Calculated properties

Q: What does PBEsol ΔSCF on r2SCAN+rVV10 geometries give for a Hf atom (bonded to 3 N and 5 C) of intact adsorbed HfCp(NMe2)3 on clean Pt(111) (at a coverage of 0.94/nm²) (remark: its lab check passed, but had no case like this; its calibration, in a metal, may not carry over; less sure for a transition metal in a compound)?
A: The Hf 4f7/2 core-level binding energy (CLBE, Fermi-level reference, aligned to one measured peak) is 15.87 eV.

Q: What does PBEsol on r2SCAN+rVV10 geometries give for a polar o-phase (Pca21) Hf0.5Zr0.5O2 (111) film with 6 layers of metal ions and vacuum on both sides (P along c, Hf and Zr in alternate planes, 1×2 periodicity, 2 OH⁻ on the positive polar surface and 2 H⁺ on the negative polar surface, doping 2 La_Hf and 1 V_O per 91 Å², dopant sites in the top cation layer of the positive polar surface) (remark: the same calculation in r2SCAN+rVV10 missed its lab check; includes a lasting rearrangement of the host)?
A: The E_seg(La) relative to mid-slab sites (negative if the segregated site is preferred) is -2.184 eV per La.

Q: What does ωB97M-V//ωB97X-D3(BJ) give for gaseous YCl2(py) (name: dichloro(pyridine)yttrium) (remark: not checked against measurements)?
A: The IP_ad (cation rearranges during geometry optimization) is 5.64 eV.

Task: estimate the transition-state theory on ωB97M-V//r2SCAN+rVV10 result for the reaction Co(CO)3(NO) → Co(CO)2(NO)* + CO (neutral ligand's displacement) on α-cristobalite SiO2(101) terminated by 4.9 non-geminal single silanol groups per nm² (1.63 nm² slab cell) (remark: not checked against measurements; its electronic state is in doubt).
Answer: log10 of the surface reaction rate constant in s⁻¹, starting from the adsorbed state, at 300 °C 4.7 and log10 of the surface reaction rate constant in s⁻¹, starting from the adsorbed state, at 400 °C 6.0

Task: estimate the r2SCAN+rVV10 result for a polar tetragonal (P4mm) PbZr0.5Ti0.5O3(001) slab between the (001) faces of two short-circuited nickel electrodes (17 cation planes thick, ending in PbO, ordered alloy, fcc Ni strained to fit the film, single domain, planes counted from the interface that the polarization points away from) (remark: not checked against measurements; an interface reacted).
Answer: out-of-plane polar off-centering of cations relative to anions in cation plane 7 0.49 angstrom, out-of-plane polar off-centering of cations relative to anions in cation plane 8 0.36 angstrom, out-of-plane polar off-centering of cations relative to anions in cation plane 9 0.49 angstrom, out-of-plane polar off-centering of cations relative to anions in cation plane 10 0.36 angstrom, out-of-plane polar off-centering of cations relative to anions in cation plane 11 0.49 angstrom and out-of-plane polar off-centering of cations relative to anions in cation plane 12 0.36 angstrom

Task: estimate the LAK on r2SCAN geometries result for a Ga atom (bonded to 5 O at 1.86 to 2.10 Å) in amorphous oxide with a metal composition of In:Ga:Zn = 1:3:2 (quenched, defect-free, sample ID 6) (remark: such values missed their lab check; a learned potential made the glass).
Answer: nuclear quadrupole coupling constant C_Q of ⁷¹Ga -16.7 MHz

Q: What does rev-vdW-DF2 give for the band of the bend of OH bonded to two Zr (the 3rd highest in wavenumber of 4 such; 3 modes per cell) at the reacting site before the step O-H* + SiMe3(NMe2) → O-SiMe3* + HNMe2 on hydroxylated monoclinic ZrO2(001), with 7.5 bridging OH per nm² (1.1 nm² cell) (remark: not checked against measurements; less sure, as it couples to atoms that were held)?
A: The IR intensity per cell from the dynamic dipole normal to the surface is 62 km/mol.

Task: estimate the transition-state theory on HSE06-D3(BJ)//r2SCAN+rVV10 with a CCSD(T) cluster correction result for the reaction GeH3(g) + H* → GeH4(g) (abstraction by a radical) at a surface Si atom on H/Si(111) (1.15 nm² slab cell) (remark: r2SCAN+rVV10 missed its lab check on barriers; a barrierless path may exist).
Answer: log rate (base 10, s⁻¹ per free site) with the gas at 1 Torr as the initial state, at 400 °C 4.0, log rate (base 10, s⁻¹ per free site) with the gas at 1 Torr as the initial state, at 600 °C 4.0, log rate (base 10, s⁻¹ per free site) with the gas at 1 Torr as the initial state, at 800 °C 4.1, log rate (base 10, s⁻¹ per free site) with the gas at 1 Torr as the initial state, at 1000 °C 4.2, log10 of the surface reaction rate constant in s⁻¹, starting from the adsorbed state, at 400 °C 12.0 and log10 of the surface reaction rate constant in s⁻¹, starting from the adsorbed state, at 600 °C 12.2

Task: estimate the r²SCAN result for V_O near the SiO2/4H-SiC interface, polar (0001) and (000-1) faces (3.5 Å into the amorphous SiO2 from interface 1, the Si face, (0001), of 4H-SiC against SiO2, total charge +1, reaction: Si-H-Si → Si-Si + H on a nearby anion) (remark: one path at one site in one model; the products have a lower arrangement; only H's modes are counted; not checked against measurements).
Answer: ZPE(TS) − ZPE(initial state), H isotope -0.059 eV, forward-barrier shift from zero-point motion with deuterium -0.042 eV, ΔZPE of the reverse barrier with hydrogen -0.151 eV, ZPVE correction to the reverse reaction barrier with D -0.107 eV, zero-point energy correction to the reaction energy, with hydrogen 0.091 eV and reaction ZPE change, products minus reactants, with D 0.065 eV

Q: What does rev-vdW-DF2 give for Ir(hfac)(CO)2 adsorbed on Ir(111) precovered with 5.6 NH per nm² (1.61 nm² cell, hfac: hexafluoroacetylacetonate) (remark: the layer rearranges into a lower form than its reference; the layer has a lower arrangement that the search missed; the search may have missed a lower arrangement of the layer)?
A: The max. C-F bond length (adsorbate) is 1.36 angstrom.

Task: estimate the B3LYP-D4/C-PCM result for the second transition state in the aqueous oxidation of the Si-Si bond of SiH2F-SiH3 (a cluster model of silicon) by H2O2 with NH3 (3 further explicit waters, etchant at 1 mol/L, its parts already together, multistep oxidation; at this point: Si-O forms, Si-Si breaks, O-O breaks and H transfer).
Answer: Si–Si(leaving group) distance 2.470 angstrom and unsigned wavenumber of the imaginary mode 410 cm-1

Task: estimate the PBEsol on r2SCAN geometries result for silver impurity atoms dissolved in gold (Au) (#225) (remark: the same calculation in r2SCAN missed its lab check on differences between solutes).
Answer: equilibrium vacancy-mechanism diffusion activation energy Q, measured from its lowest-energy site 1.35 eV

Q: What does RPBE at r2SCAN's lattice give for tin replacing gallium next to a fluorine interstitial defect in gallium nitride (GaN) (charge +1, C1 symmetry, local vibrational mode: the 2nd highest of 3, in a phonon gap) (remark: its lab check passed, but had no case like this)?
A: The harmonic wavenumber is 451 cm-1.

Task: estimate the r2SCAN+rVV10//rev-vdW-DF2 result for the dissociation of SiBr3Cl* into SiBr3* and Cl* on Si-terminated hexagonal MoSi2(10-11) (remark: not checked against measurements; the surface itself rearranges).
Answer: reaction energy at infinite separation of the adsorbed species -1.08 eV

Q: What does DD-r2SCAN give for W on Al's site in wurtzite AlN (P63mc) (net spin 0 μB at charge +3 and 1 μB at charge +2)?
A: The configuration-coordinate difference ΔQ between the q = +3 and q = +2 equilibrium geometries is 1.44 amu^½ Å and the largest single-atom relaxation between charge states +3 and +2 is 0.08 angstrom.

Task: estimate the PBEsol ΔSCF on r2SCAN+rVV10 geometries result for a surface Hf atom (bonded to 6 O; 1.7 Å below the adsorbate-free surface's top heavy atom) beside reacted Sn(NMe2)4 (turned into C8H25N4Sn (with H from the slab, on Hf and N)) on aminated m-HfO2(001) surface with bridging NH2 and bridging OH coverages of 3.8 and 3.8 nm⁻², respectively (at a coverage of 0.95/nm²) (remark: its lab check passed, but had no case like this; the surface is metastable, as it has a lower form; other products may be lower; less sure for a transition metal in a compound).
Answer: Hf 4f7/2 core-level shift with respect to the substrate line -0.43 eV

Q: What does r2SCAN+rVV10 give for a single Si atom on a pristine freestanding 1H-WS2 monolayer (remark: r2SCAN+rVV10 missed the one such barrier measured; bonds of the sheet break open)?
A: The transition-state energy for permeation relative to the free atom is 1.96 eV.

Q: What does r2SCAN+rVV10 give for the etch step *Al + *OH + HF(g) + H2O(g) → *Al-F + H2O(g) + H2O(g) (HF turning OH into H2O, with H2O as the proton's relay) on hydroxylated (0001) face of α-phase Al2O3 carrying 15.3 × 10¹⁴ bridging OH/cm² (lateral cell area of 1.37 nm²) (remark: not checked against measurements; a better way to the gas may need less; a surface atom is also pulled from its site)?
A: The energy change on desorption of both gaseous products is 2.05 eV.

Task: estimate the ωB97M-V without VV10//ωB97X-D3(BJ) result for gaseous IrCp(CO)(thf) (name: carbonyl(cyclopentadienyl)(tetrahydrofuran)iridium).
Answer: magnitude of the dipole moment 4.51 D

Q: What does HSE give for phosphorus replacing silicon in zircon (ZrSiO4) (total magnetization (μB): 1 for q = -2, 0 for q = -3, metastable minimum for q = -3) (remark: one charge is never the lowest (negative U))?
A: The configuration-coordinate difference ΔQ between the q = -2 and q = -3 equilibrium geometries is 2.52 amu^½ Å and the largest single-atom relaxation between charge states -2 and -3 is 0.35 angstrom.

Q: What does GGA-PBEsol give for a kink in a ledge lying along [011] on the (100) surface plane of aluminum (Al) (#225) (non-reconstructed (29 -5 3) vicinal model, 11.4 Å between kinks, 10.3 Å terraces, Al site with CN = 6 for r_cut = 3.41 Å)?
A: The outward displacement from the bulk position normal to the vicinal surface is -0.16 angstrom and the mean bond strain with respect to the bulk crystal is -2.7 %.

Q: What does rev-vdW-DF2 give for an ordered monolayer of the amine C8H19N (R-NH2 → RNH2*, R = octyl) on clean Ta(110) (3.72 molecules/nm², 2 per cell) (remark: this kind of calculation missed its lab check; such changes were mostly too negative)?
A: The coating-induced work function change is -2.55 eV.

Q: What does r2SCAN with HSE06 band edges + a hydrogenic model with r2SCAN's band mass give for Be on In's site in InAlP2 (P-4m2) (in the growth that favours it most, with chemical potentials relative to the elements of -0.23 eV for Be and -0.27 eV for In) (remark: not checked against measurements)?
A: The formation energy at the VBM for charge state 0 is 1.32 eV.

Task: estimate the DD-r2SCAN result for fluorine replacing oxygen next to yttrium replacing hafnium in hafnium silicate (HfSiO4) (#141) (most favourable atomic arrangement for each defect charge) (remark: the supercell may bias an open shell's anisotropy; not checked against measurements).
Answer: lowest principal value of the elastic dipole tensor for q = +1, E_F = E_VBM (positive = expansive) 11.1 eV, middle eigenvalue of the elastic dipole tensor, charge state +1, E_F at the valence band maximum (positive for lattice expansion) 14.5 eV and largest elastic dipole eigenvalue at charge +1, Fermi energy at the valence-band maximum (positive if the lattice expands) 20.8 eV